compound	symmetry	system	functional	result	measured
LiYF4	I41/a	-	an optimally tuned hybrid (PBE-based, with a spin-orbit correction)	calculated Eg^dir − Eg (optimally tuned hybrid) 0.00 eV	-
AsCuGa2S2	I-4m2	-	DFT (r2SCAN)	density 4.74 g/cm3; decomposition energy (negative if stable) 39 meV atom⁻¹; cohesive energy Ec 3.65 eV atom⁻¹	-
C2Mo2N4NbTa3	Pm	-	r²SCAN, with independent particles	film extinction coefficient at 365 nm 2.21; 365 nm refractive index (RI) of the film 3.86	-
Cu2HgSiTe3S	Cm	-	hybrid DFT (HSE06)	calculated bandgap 0.79 eV	-
BaF48Ga6K8Mg16	Fm-3m	(100) facet	DFT (r2SCAN)	E_surf 0.49 J/m²	-
Cs2AgAlBr6	Fm-3m	-	hybrid DFT (HSE06)	calculated minimum vertical gap between the valence and conduction bands 2.47 eV; density 4.55 g/cm3; decomposition energy (negative if stable) 77 meV atom⁻¹	-
O11Ta2W2	C2/m	-	r²SCAN+U	electronic dielectric constant 5.10; min. optical phonon freq. -173 1/cm; highest phonon frequency at Γ with the non-analytical term correction 1003 1/cm; refractive index for light polarised along the slowest principal axis 2.30; largest principal Born effective charge of W 11.12 e	-
FeO2Pt	R-3m	-	r²SCANh	formation energy from the elements -1.20 eV atom⁻¹	-
AgCs3GaSb3Zn	P2_1/m	no spin	HSE06+D3	formation energy from the elements -0.41 eV atom⁻¹	-
CuGaSeS	I212121	-	AMSET without the carriers' screening of phonons (r²SCAN's bands fitted to HSE06's, with spin-orbit coupling)	AMSET thermopower at n = 10¹⁹ cm⁻³ and T = 900 K -215 uV/K; intrinsic electron–polar-phonon scattering rate at 900 K 64.2 per ps; ratio of POP to total scattering rate for electrons in the pristine crystal at T = 900 K 91 %	-
MoSiV2	P4_2/mmc	(210) facet	DFT (r2SCAN)	WF 4.42 eV	-
KAgTa2Si4O14	Cmm2	-	hybrid DFT (HSE06)	calculated minimum vertical gap between the valence and conduction bands 5.17 eV; calculated band gap with SOC 5.10 eV	-
Cs2In3	I4/mmm	-	DFT (r2SCAN)	compression modulus 17 GPa	-
B20Th3Y5	P1	-	DFT (r2SCAN)	volume per atom 12.8 A^3/atom	-
Cu3GaHgSiTe8Zn2	P2	-	hybrid DFT (HSE06)	volume per atom 28.4 A^3/atom	-
magnesium boron nitride (Mg3BN3)	P4/mmm	-	DFT (r2SCAN)	a-axis lattice thermal conductivity at room temperature (r2SCAN, phonon BTE) 17.41 W m⁻¹ K⁻¹; b-axis κl at room temperature obtained by solving the BTE with the r²SCAN functional 17.41 W m⁻¹ K⁻¹; c-axis κ_lat at room temperature from first-principles Boltzmann transport (r²SCAN) 10.49 W m⁻¹ K⁻¹; phonon MFP at 50% of cumulative κL at room temperature from the Boltzmann transport equation with r2SCAN 14.0 nm; Tr(κL)/3 of the isotopically pure material at room temperature (BTE, r2SCAN functional) 15.59 W m⁻¹ K⁻¹; four-phonon scattering fraction for heat-carrying modes at room temperature from the Boltzmann transport equation with r2SCAN 16.6 %	-
monoclinic lithium metavanadate	C2/c	-	DFT (r2SCAN)	density 3.03 g/cm3; cohesive energy Ec 5.48 eV atom⁻¹	density = 3.0005 g/cm³ (monoclinic)
Zn2SeS	P-4m2	temperature: 300	Boltzmann equation in r²SCAN	mean κ_lat at room temperature obtained by solving the phonon Boltzmann equation with r2SCAN force constants 18.37 W m⁻¹ K⁻¹; κ_lat along the lowest-conductivity axis (T = 300 K, r²SCAN) 17.0 W m⁻¹ K⁻¹; lattice thermal conductivity anisotropy ratio κ_max/κ_min at room temperature (BTE, r2SCAN) 1.12; ⟨Γ/ω⟩ (phonon BTE, r2SCAN, 300 K) 1.36 %; relative coherence contribution to the lattice thermal conductivity at room temperature (BTE, r2SCAN) 0.40 %	-
CuHg	Cmcm	no spin	DFT (r2SCAN)	volume per atom 16.6 A^3/atom	-
Cs2LuGaO4	P1	-	r²SCANh	volume per atom 21.2 A^3/atom	-
Nb2CH	P3m1	-	phonons alone in PBEsol, at 300 K	electron mean free path λ (300 K) 12.6 nm	-
Cu3AsS3	P213	-	DFT (r2SCAN)	compression modulus 59 GPa	-
beryllium carbonate (BeCO3)	R-3c	-	DFT (r2SCAN)	volume per atom 7.1 A^3/atom	-
As9Si13	P2/m	-	DFT (r2SCAN)	calculated bandgap 1.23 eV	-